DFT results

alpha-Al2O3 [R-3c], Mg incorporated on the Al sublattice complexed with Mg incorporated on the Al sublattice, charge +1, spin 3/2, about C1 symmetry, nucleus: Mg with 6 O at 1.90 to 2.28 Å, part of the defect, 2.01 Å from the atom with the most spin / hybrid DFT (HSE06) (remark: the ground state is unsure; the isotropic part lacks core polarization) / ²⁵Mg principal hyperfine coupling constant of smallest magnitude 1.34 MHz / intermediate-magnitude principal value of the ²⁵Mg hyperfine tensor 1.45 MHz / principal value of A(²⁵Mg) with the greatest magnitude 1.84 MHz
rock-salt MgO, Sc incorporated on the Mg sublattice, charge 0, spin 1/2, about D4h symmetry, nucleus: Mg with 6 O at 2.10 to 2.11 Å, 2.98 Å from the atom with the most spin, mean of 4 alike / hybrid DFT (HSE06) (remark: the isotropic part lacks core polarization) / ²⁵Mg principal hyperfine coupling constant of smallest magnitude 0.22 MHz / intermediate-magnitude principal value of the ²⁵Mg hyperfine tensor 0.94 MHz / principal value of A(²⁵Mg) with the greatest magnitude 0.94 MHz